With DFT-PBEsol, we obtain for MoRh4 (space group I4/mmm, no. 139) an electronic DOS in a window of about ±0.4 eV centered on the Fermi energy of 1.120 states/eV per atom, a Hill-averaged shear modulus GH of 154.8 GPa, a polycrystalline Young's modulus (Hill) of 394.0 GPa, an elastic stiffness c11 of 528.5 GPa, an elastic stiffness c12 of 119.9 GPa and an elastic stiffness c13 of 211.3 GPa.
Calculations on V_{Ti}× in TiNi3Si4 (space group Pm, no. 6) (32-site supercell) with DFT-PBEsol yield an electronic DOS in a window of about ±0.4 eV centered on the Fermi energy of 0.533 states/eV per atom.
With DFT-PBEsol, we obtain for Pb_{Al} (10-fold site) in LaMn4Al8 (space group C2/m, no. 12) (1-in-16 replacement) (remark: not the ground state) an electronic DOS in a window of about ±0.4 eV centered on the Fermi energy of 0.695 states/eV per atom, a spin polarization near the Fermi level of -19.75 %, a total spin moment ms of the cell of 17.58 μB and a largest single-site spin moment (m_max) of 2.331 μB.
Calculations on Mg_{Al}× in Mg3Y3Pt2Al (space group P31m, no. 157) (54-site supercell) with DFT-PBEsol yield an electronic DOS in a window of about ±0.4 eV centered on the Fermi energy of 0.684 states/eV per atom.
Calculations on V_{N}× (site 1 of 4) in Ti5NbC2N4 (space group P3m1, no. 156) (48-site supercell) with DFT-r2SCAN yield an electronic DOS in a window of about ±0.4 eV centered on the Fermi energy of 0.340 states/eV per atom.
Calculations on Lu_{Y} in YMnCrSi2 (space group I-4m2, no. 119) (1-in-5 replacement) with DFT-r2SCAN yield an electronic DOS in a window of about ±0.4 eV centered on the Fermi energy of 0.499 states/eV per atom, a spin polarization near the Fermi level of 12.45 %, a total spin moment ms of the cell of 1.996 μB and a largest single-site spin moment (m_max) of 3.149 μB.
Calculations on BaLaPt8B2 (space group P6/mmm) with DFT-HSE06 yield an electronic DOS in a window of about ±0.4 eV centered on the Fermi energy of 0.258 states/eV per atom.
With BEEF-vdW, we obtain for PtGaGe (space group F-43m, no. 216) an electronic DOS in a window of about ±0.4 eV centered on the Fermi energy of 0.325 states/eV per atom.
Calculations on beta1-trinickel silicide with r2SCAN+SOC yield an electronic DOS in a window of about ±0.4 eV centered on the Fermi energy of 0.598 states/eV per atom.
Calculations on CoNiGe4 (space group Fmmm, no. 69) with DFT-r2SCAN yield an electronic DOS in a window of about ±0.4 eV centered on the Fermi energy of 0.366 states/eV per atom.
With DFT-r2SCAN, we obtain for a neutral Fe vacancy (site 1 of 3) in Fe6CoGe (space group P4/mmm) (32-atom cell) an electronic DOS in a window of about ±0.4 eV centered on the Fermi energy of 0.556 states/eV per atom, a spin polarization near the Fermi level of -43.94 %, a total spin moment ms of the cell of 69.09 μB and a largest single-site spin moment (m_max) of 2.908 μB.
With DFT-HSE06, we obtain for Pb_{Ag} in AgNiTe2 (space group R-3m, no. 166) (1-in-7 replacement) an electronic DOS in a window of about ±0.4 eV centered on the Fermi energy of 0.460 states/eV per atom.
With DFT-HSE06, we obtain for TaMoIr3Co3 (space group Amm2, no. 38) (remark: doubtful: the cells may be in different spin or electronic states, so their differences needn't come from the stated change) an electronic DOS in a window of about ±0.4 eV centered on the Fermi energy of 0.419 states/eV per atom.
Calculations on Zr4N3 (space group I4/mmm, no. 139) with DFT (LDA) yield an electronic DOS in a window of about ±0.4 eV centered on the Fermi energy of 0.487 states/eV per atom.
With SOGGA, we obtain for Pd_{Cr} in α-chromium (1-in-32 replacement) (remark: doubtful) an electronic DOS in a window of about ±0.4 eV centered on the Fermi energy of 0.737 states/eV per atom, a spin polarization near the Fermi level of 5.63 %, a total spin moment ms of the cell of 1.767 μB and a largest single-site spin moment (m_max) of 0.661 μB.
With DFT-HSE06, we obtain for Pb_{Al} (next to 8 Al and 4 Cu) in CuAl7 (space group Cm, no. 8) (1-in-42 replacement) an electronic DOS in a window of about ±0.4 eV centered on the Fermi energy of 0.304 states/eV per atom.
Calculations on V_{Sn}× in BaIr2Sn2 (space group I4/mmm, no. 139) (25-site supercell) with DFT-r2SCAN yield an electronic DOS in a window of about ±0.4 eV centered on the Fermi energy of 0.493 states/eV per atom.
Calculations on Al_{Mo}× in ordered W1.5Mo1.5Al (space group R32, no. 155) (32-site supercell) with rev-vdW-DF2 yield an electronic DOS in a window of about ±0.4 eV centered on the Fermi energy of 0.459 states/eV per atom.
Calculations on Zr substituting for Ta (site 1 of 3) in Ta3Nb2C2N3 (space group P3m1) (1 in 12) with DFT-HSE06 yield an electronic DOS in a window of about ±0.4 eV centered on the Fermi energy of 0.355 states/eV per atom.
With DFT-PBEsol, we obtain for Fe_{Sn}× in ZrRuFeSn (space group F-43m, no. 216) (32-site supercell) (remark: doubtful: the moment doesn't fit the electron count, so bands are partly filled on this k-mesh) an electronic DOS in a window of about ±0.4 eV centered on the Fermi energy of 0.651 states/eV per atom, a spin polarization near the Fermi level of -1.95 %, a total spin moment ms of the cell of 4.543 μB and a largest single-site spin moment (m_max) of 3.123 μB.
With r2SCAN+rVV10, we obtain for Ga substituting for Fe in FeZnSn2O6 (space group R3) (1 in 4) (remark: doubtful: the cells may differ in a second way, such as a distortion that only some of them made, so their differences needn't come from the stated change) an electronic DOS in a window of about ±0.4 eV centered on the Fermi energy of 0.076 states/eV per atom, a spin polarization near the Fermi level of -53.66 %, a total spin moment ms of the cell of 11.94 μB and a largest single-site spin moment (m_max) of 3.497 μB.
Calculations on O_{i}× in vanadium digermanide (space group I4/mmm, no. 139) (27-site supercell) with HSEsol yield an electronic DOS in a window of about ±0.4 eV centered on the Fermi energy of 0.361 states/eV per atom.
Calculations on Sc_{Ga}× (next to 8 Ga and 4 Hf) in ScHfGa6 (space group P4/mmm, no. 123) (32-site supercell) with DFT-HSE06 yield an electronic DOS in a window of about ±0.4 eV centered on the Fermi energy of 0.316 states/eV per atom.
Calculations on Fe_{Al} (site 3 of 3) in Co5NiAl6 (space group P2/m, no. 10) (1-in-18 replacement) with DFT-r2SCAN (remark: doubtful) yield an electronic DOS in a window of about ±0.4 eV centered on the Fermi energy of 0.338 states/eV per atom, a spin polarization near the Fermi level of 27.10 %, a total spin moment ms of the cell of 8.845 μB and a largest single-site spin moment (m_max) of 3.058 μB.
Calculations on Ta3Sn (space group Pm-3n, no. 223) with DFT (LDA) yield an electronic DOS in a window of about ±0.4 eV centered on the Fermi energy of 1.049 states/eV per atom.
With DFT-HSE06, we obtain for Ge_{Si} (5-fold site) in Ba2Au4AgSi3 (space group C222, no. 21) (1-in-9 replacement) an electronic DOS in a window of about ±0.4 eV centered on the Fermi energy of 0.318 states/eV per atom.
Calculations on FeCoSi (space group Pnma) with DFT-PBEsol yield an electronic DOS in a window of about ±0.4 eV centered on the Fermi energy of 1.123 states/eV per atom, a spin polarization near the Fermi level of -29.25 % and a largest single-site spin moment (m_max) of 1.510 μB.
With AM05, we obtain for Pt_{Cu}× (site 5 of 5) in Pt4NiCu11 (space group Fmmm, no. 69) (32-site supercell) an electronic DOS in a window of about ±0.4 eV centered on the Fermi energy of 0.716 states/eV per atom.
With DFT-r2SCAN, we obtain for V_{Zr}× in ordered Hf0.5Zr0.5N (space group Pmmn, no. 59) (32-site supercell) an electronic DOS in a window of about ±0.4 eV centered on the Fermi energy of 0.259 states/eV per atom.
With DFT-PBEsol, we obtain for V_{Y}× in ordered YGa1.5Al1.5 (space group Pmmm, no. 47) (32-site supercell) an electronic DOS in a window of about ±0.4 eV centered on the Fermi energy of 0.364 states/eV per atom.
With DFT-PBEsol, we obtain for ordered Ba0.5Ca0.5Rh3Ge2 (space group P6/mmm, no. 191) (remark: doubtful) an electronic DOS in a window of about ±0.4 eV centered on the Fermi energy of 0.430 states/eV per atom.
Calculations on a neutral Cd-on-S antisite in Yb2CdS4 (space group I41/amd) (28-atom cell) with DFT-PBEsol (remark: doubtful: a label or description may not fit the structure that was computed) yield an electronic DOS in a window of about ±0.4 eV centered on the Fermi energy of 4.061 states/eV per atom.